Calculated properties

Formula & Symmetry & Case & Functional & Remark & Result \\
\hline
Zr$_{6}$N$_{2}$O & Pnnm, no. 58 & neutral B at an interstitial site ($\mathrm{B_{i}}$), 36-atom simulation cell & HISS & - & density of electronic states g(E) within roughly 0.4 eV on either side of the Fermi level 0.408 states/eV per atom \\
Fe$_{5}$Al$_{8}$ & I$\bar{4}$3m, no. 217 & Au at the Fe position ($\mathrm{Au_{Fe}}$) (12-fold site), 1 in every 10 substituted & r2SCAN+rVV10 & - & density of electronic states g(E) within roughly 0.4 eV on either side of the Fermi level 0.400 states/eV per atom; spin polarization ratio near the Fermi energy -28.68 %; net spin magnetisation per cell 15.27 μ_B; largest local magnetic moment (spin contribution) 2.356 μ_B \\
BiF$_{2}$Cl(001) surface & Cmcm, no. 63 & film thickness 3.6 Å & DFT (PBEsol) & - & γ$_{surf}$ 0.29 J/m^2 \\
VSn4S3Se7 & P3m1 & Sb substituting for Sn (site 2 of 4), 1 in 12 & r2SCAN+D3(BJ) & doubtful: it includes the strain energy of another functional's geometry & substitution energy E$_{sub}$ 0.90 eV \\
Nb2TiC3 & C2/m & - & r2SCAN meta-GGA & - & density of electronic states g(E) within roughly 0.4 eV on either side of the Fermi level 0.324 states/eV per atom \\
InGa$_{4}$Al$_{2}$N$_{7}$ & Cm, no. 8 & - & HSE06 hybrid DFT & - & theoretical largest gap near E$_{F}$ 2.224 eV; theoretical energy of the lowest unoccupied state relative to the highest occupied state 2.224 eV \\
Ti$_{8}$C$_{5}$ & R$\bar{3}$m, no. 166 & - & SCAN & - & density of electronic states g(E) within roughly 0.4 eV on either side of the Fermi level 0.467 states/eV per atom \\
NbV$_{2}$Mo(110) surface & P4/mmm, no. 123 & film thickness 8.7 Å & r2SCAN meta-GGA & - & density of electronic states g(E) within roughly 0.2 eV on either side of the Fermi level 1.124 states/eV per atom \\
Bi$_{3}$SbSi$_{6}$S$_{18}$ & P3, no. 143 & - & PET-MAD-S 1.6 (machine-learned potential) & - & maximum zone-centre vibrational frequency of the computational cell 565.0 1/cm \\
Sr$_{3}$AlO & Pm$\bar{3}$m, no. 221 & - & r2SCAN meta-GGA & - & ν (Hill average) 0.279; polycrystalline longitudinal elastic wave velocity v$_{l}$ 4.465 km/s; isotropic aggregate V$_{S}$ 2.471 km/s; elastic Debye temperature θ$_{D}$ 270.9 K \\
Mg3Pb4S3Se4 & Cm & As substituting for Se (site 4 of 4), 1 in 12 & HSE06 hybrid DFT & - & substitution energy E$_{sub}$ 1.94 eV \\
Mg$_{2}$CdZnS$_{4}$ & I$\bar{4}$2m, no. 121 & Cu at the Cd position ($\mathrm{Cu_{Cd}}$), 1 in every 4 substituted & DFT (PBEsol) & - & substitution energy E$_{sub}$ 1.74 eV \\
SrLa$_{2}$HfO$_{6}$ & R3, no. 146 & neutral La vacancy defect ($\mathrm{Vac_{La}}$) (site 1 of 2), 40-atom simulation cell & HISS & - & theoretical energy of the lowest unoccupied state relative to the highest occupied state 3.159 eV; net spin magnetisation per cell 3 μ_B; largest local magnetic moment (spin contribution) 0.628 μ_B \\
Ca$_{2}$CoIn$_{8}$ & P4/mmm, no. 123 & neutral native In interstitial ($\mathrm{In_{i}}$), 33-atom simulation cell & DFT (PBEsol) & - & density of electronic states g(E) within roughly 0.4 eV on either side of the Fermi level 0.488 states/eV per atom \\
RbKAg2Te2 & P-3m1 & - & MACE-MPA-0 (machine-learned potential) & - & lowest optical-branch frequency at the BZ center (negative for an imaginary mode) 28.73 1/cm \\
KSnH(100) surface & Ama2, no. 40 & film thickness 14.0 Å & SCAN & - & electron affinity (EA) 2.64 eV \\